Simulation summary

Crystal	Space group	System	Functional	Remark	Result
niobium molybdenum oxide (NbMoO2)	Pm, monoclinic	-	r2SCAN	-	volume 13 Å³ per atom
bismuth aluminum oxide (BiAl2O5)	P2_1, monoclinic	-	r2SCAN+rVV10	-	energy of formation -2.4 eV per atom
MnRuO3(SO4)	P-1, triclinic	-	r2SCAN+U+rVV10	the magnetic order is undecided	largest atomic moment 2.78 μB; magnetisation 0.22 T; size of the spin polarisation at Fermi level 100 %
SnGeC	P-3m1, trigonal	-	r2SCAN	-	density 6.24 g/cm³; energy above competing phases 454 meV/atom; cohesive energy 4.46 eV/atom; states at Fermi level 0.18 per eV per atom
iron indium hafnium oxide (FeInHf2O6)	Ibca, orthorhombic	-	r2SCAN+U	-	energy of formation -2.7 eV per atom
neptunium palladium antimonide (NpPd2Sb)	P2_1/c, monoclinic	-	r2SCAN+rVV10	-	largest atomic moment 3.71 μB; magnetisation 0.56 T; size of the spin polarisation at Fermi level 58 %; lead of parallel spins over the best other order 8 meV per magnetic atom
manganese gallium germanide (Mn2GaGe)	I4mm, tetragonal	-	r2SCAN	-	shear modulus 58 GPa; Young's modulus 132 GPa
HfTa2Sn3	Fmmm	-	r2SCAN	-	energy of formation -0.1 eV per atom
Co2Ru5	C2/m	-	r2SCAN	-	density 11.52 g/cm³; energy above competing phases 25 meV/atom; states at Fermi level 0.84 per eV per atom
ScMg2Si2	P21/c	-	r2SCAN	-	density 2.53 g/cm³; energy above competing phases 107 meV/atom; cohesive energy 3.72 eV/atom; states at Fermi level 0.30 per eV per atom
gallium vanadium oxide (Ga3VO6)	Pbca, orthorhombic	-	r2SCAN+U	-	volume 11 Å³ per atom
Hf2Te5	P21/m	-	r2SCAN+rVV10	-	density 7.75 g/cm³; energy above competing phases 17 meV/atom; cohesive energy 4.53 eV/atom; states at Fermi level 0.05 per eV per atom
tin germanide (Sn3Ge)	Pmma, orthorhombic	(110) surface	r2SCAN	-	surface energy 0.7 J/m²
TiTeF8	I-4, tetragonal	-	r2SCAN+rVV10	-	energy of formation -2.9 eV per atom
ThHf2Fe9 intermetallic	R3m, rhombohedral	-	r2SCAN	-	volume 15 Å³ per atom
Gd2TaO5	Cm	-	r2SCAN	-	volume 14 Å³ per atom
Cs6K2AuTl11 intermetallic	R-3c, rhombohedral	-	r2SCAN	-	density 6.28 g/cm³; energy above competing phases -6 meV/atom; cohesive energy 1.83 eV/atom
strontium lanthanum manganese oxide (SrLa2MnO6)	P2_1/c, monoclinic	-	r2SCAN+U	-	density 6.26 g/cm³; energy above competing phases 45 meV/atom
lutetium iron vanadium oxide (Lu4FeVO10)	P1, triclinic	-	r2SCAN+U	-	volume 12 Å³ per atom
scandium iridium oxide (ScIrO4)	I4_1md, tetragonal	-	r2SCAN	-	largest atomic moment 0.53 μB; magnetisation 0.00 T; lead of parallel spins over the best other order -32 meV per magnetic atom
WAsO4	C2/m, monoclinic	-	r2SCAN	-	calculated least direct gap 0.87 eV
tantalum arsenide (TaAs2)	C2/m, monoclinic	-	G₀W₀@HSE06 with spin-orbit coupling	-	margin of the class by G0W0 0.43 eV
AsTeCl (201)	Pnma, orthorhombic	-	r2SCAN+rVV10	-	surface energy 0.3 J/m²
titanium ruthenium oxide (TiRu2O6)	Cmmm, orthorhombic	-	r2SCAN	-	density 6.07 g/cm³; energy above competing phases 31 meV/atom; cohesive energy 5.69 eV/atom; states at Fermi level 0.30 per eV per atom